DFT results

According to SevenNet-l3i5 (machine-learned potential), GeS<sub>4</sub>Si (space group I-4, no. 82) has a volume of 24.3 Å³/atom.
According to r2SCAN+rVV10, Li3VNi3O8 (space group R-3m) has a net moment of 0.27 μB/atom.
According to GGA-PBEsol, tin germanide (SnGe) (space group P6<sub>3</sub>mc, no. 186) has a volume of 28.5 Å³/atom.
According to MACE-MPA-0 (machine-learned potential), Cd<sub>3</sub>S<sub>2</sub>Se (space group Cm, no. 8) (-2.25% equibiaxial strain in (100)) has a volume of 27.0 Å³/atom.
According to DFT-LDA, lead titanium manganese oxide (Pb<sub>2</sub>TiMnO<sub>6</sub>) (space group P4/mmm, no. 123) (-2.4% [110] uniaxial strain) has a volume of 11.2 Å³/atom.
At the HSE level, a sheet of HfSSe (remark: doubtful) shows an ionization energy of 6.17 eV.
According to GGA-PBE, the Zr-Cr-Pd compound ZrCr<sub>2</sub>Pd<sub>9</sub> (space group I4/mmm, no. 139) has a net moment of 0.00 μB/atom.
At the GGA-PBEsol level, Ru2CoIrSi8 (space group R3m) shows a lattice constant a of 3.800 Å, a lattice constant c of 41.16 Å, a density of 6.562 g/cm³ and a mean distance to the nearest neighbour of 2.374 Å.
According to r²SCAN, zirconium selenide (ZrSe<sub>2</sub>) (space group Fm-3m, no. 225) has a mean Fermi velocity of 3.224 10⁵ m/s, an elastic constant C11 of 179.9 GPa, an elastic constant C12 of 46.55 GPa and an elastic constant C44 of -3.32 GPa.
According to SCAN, niobium oxide (Nb<sub>2</sub>O<sub>5</sub>) (space group Pmm2, no. 25) has a computed smallest direct gap of 2.438 eV. Experimentally, Nb2O5 (orthorhombic, Pbam) has a band gap of 3.5 eV.
According to GGA-PBEsol, the Mo-Ru-Al compound MoRu<sub>2</sub>Al (space group Fm-3m, no. 225) has a lowest optical phonon at the zone centre (negative if imaginary) of 150.7 cm⁻¹.
According to MACE-MPA-0 (machine-learned potential), aluminum tantalum sulfide (AlTaS<sub>4</sub>) (space group Cmmm, no. 65) (-1% [100] uniaxial strain) has a volume of 20.5 Å³/atom.
According to r²SCAN, Zr5C2N3 (space group C2/m) (+0.75% uniaxial strain along [100]) has a computed band gap of 0.00 eV.
At the rev-vdW-DF2 level, PtVGeSi (space group Pm) (+3% biaxial strain in the (001) plane, other dimensions held) shows a density of states within about 0.2 eV of the Fermi level of 0.699 states/eV per atom, an energy relative to the unstrained cell of 26.51 meV/atom and a mean in-plane stress, positive in tension of 8.274 GPa.
At the GGA-PBE level, hafnium carbide (Hf<sub>3</sub>C<sub>2</sub>) (space group R3m, no. 160) shows a density of 12.34 g/cm³, a mean distance to the nearest neighbour of 2.250 Å, a lattice constant a of 3.302 Å, a lattice constant c of 23.93 Å and a mean distance from the Hf site to its first shell of neighbours of 2.296 Å.
At the PET-MAD-S 1.6 (machine-learned potential) level, hafnium tantalum nitride (HfTa<sub>2</sub>N<sub>3</sub>) (space group P-3m1, no. 164) shows a volume of 11.0 Å³/atom.
At the GGA-PBE level, the Fe-Pt-Ni compound Fe<sub>2</sub>PtNi (space group P2/m, no. 10) (-1.5% [010] uniaxial strain) shows a density of states within about 0.2 eV of the Fermi level of 0.854 states/eV per atom, a spin polarisation near the Fermi level of -54.88 %, a largest spin moment on one atom of 2.839 μB, an energy relative to the unstrained cell of 1.948 meV/atom and a uniaxial stress, positive in tension of -3.770 GPa.
According to MACE-MPA-0 (machine-learned potential), an isolated sheet of GeS (isotropic in-plane strain of +2%) (remark: without LO-TO splitting) has a top optical phonon of 307 cm-1.
According to SevenNet-0 (machine-learned potential), Eu<sub>2</sub>SeTe (space group R-3m, no. 166) has a lowest optical phonon at the zone centre (negative if imaginary) of 61.91 cm⁻¹.
At the GGA-PBE level, Ta3W2Cr3N4 (space group P4mm) (-1.2% biaxial strain in the (001) plane) shows a volume of 11.3 Å³/atom.
According to HSE06@PBE, CdSe<sub>3</sub>TeZn<sub>3</sub> (space group Cm, no. 8) (-1.2% [010] uniaxial strain) has a computed smallest direct gap of 1.144 eV.
At the PET-OMat-S (machine-learned potential) level, cobalt palladium silicide (Co<sub>2</sub>PdSi<sub>6</sub>) (space group P-3m1, no. 164) (remark: without LO-TO splitting) shows a top optical phonon of 368 cm-1.
At the rev-vdW-DF2 level, zinc copper tin oxide (ZnCu<sub>2</sub>SnO<sub>4</sub>) (space group P4mm, no. 99) (remark: doubtful) shows a density of states within about 0.2 eV of the Fermi level of 0.283 states/eV per atom.
At the MACE-MPA-0 (machine-learned potential) level, GeO<sub>8</sub>SiZr<sub>2</sub> (space group I-4, no. 82) (-1.2% [001] uniaxial strain) shows an energy relative to the unstrained cell of 1.057 meV/atom and a uniaxial stress, positive in tension of -2.687 GPa.